{"compound": "Ba₈La", "space_group": "I4/mmm", "system": "neutral Ba-site vacancy (V_Ba) (next to 10 Ba and 2 La), simulation box of 27 atoms", "method": "GGA-PBEsol", "electronic density of states near the Fermi level (within about 0.4 eV) [states/eV per atom]": 1.801}
{"compound": "C₄NbSi₂W", "space_group": "P3m1", "system": "B-for-C substitution (B_C) (next to 1 Si and 3 W), 1 of 16 replaced", "method": "HSEsol", "electronic density of states near the Fermi level (within about 0.4 eV) [states/eV per atom]": 0.242}
{"compound": "Y2GaTe", "space_group": "C2/c", "method": "r²SCAN", "electronic density of states near the Fermi level (within about 0.4 eV) [states/eV per atom]": 0.544}
{"compound": "FeMnNi₂", "space_group": "Pmmm", "method": "MEAM (force field)", "remark": "not the ground state", "G_VRH [GPa]": 69.28, "Hill Young's modulus E_H [GPa]": 183.4, "Poisson's ratio (Hill)": 0.324, "v_L (polycrystal) [km s⁻¹]": 5.706, "transverse elastic wave velocity in the polycrystal [km s⁻¹]": 2.913, "Debye temperature from elastic constants [K]": 429.2}
{"compound": "Rh3In", "space_group": "Pmmn", "system": "(001) surface, 9.5 Å film", "method": "optB88-vdW", "WF [eV]": 4.57}
{"compound": "Fe₂Mn", "space_group": "P-3m1", "method": "GGA-PBEsol", "calculated energy gap [eV]": 0.00}
{"compound": "GaLiO₆Si₂ clinopyroxene", "space_group": "C2/c", "system": "(001) surface, 5.0 Å thick", "method": "r²SCAN+D4", "calculated minimum direct band gap [eV]": 2.618}
{"compound": "Co₂Ni", "space_group": "I4₁/amd", "system": "(101) surface, 10.3 Å thick", "method": "EV93", "net spin moment [μ_B/atom]": 1.40}
{"compound": "AgAu₂Zn₄", "space_group": "R-3m", "system": "(10-11) surface, 11.1 Å thick", "method": "r²SCAN+SOC", "electronic density of states near the Fermi level (within about 0.2 eV) [states/eV per atom]": 0.295}
{"compound": "Ba2AgCu", "space_group": "P-1", "system": "neutral C interstitial, 32-atom cell, from the pure elements", "method": "GGA-PBEsol", "ΔE_f [eV]": 1.72}
{"compound": "Co₄O₈Sr", "space_group": "R-3m", "system": "neutral O-site vacancy (V_O) (site 1 of 2), simulation box of 26 atoms", "method": "r²SCAN", "electronic density of states near the Fermi level (within about 0.4 eV) [states/eV per atom]": 0.545, "spin polarization around the Fermi energy [%]": -51.20, "total magnetic moment per cell [μ_B]": 3.974, "maximum local spin moment [μ_B]": 0.495}
{"compound": "Si₂TaZr₃", "space_group": "Fmm2", "system": "(110) surface, 6.8 Å thick", "method": "rMS-RPBEl", "electronic density of states near the Fermi level (within about 0.2 eV) [states/eV per atom]": 0.877}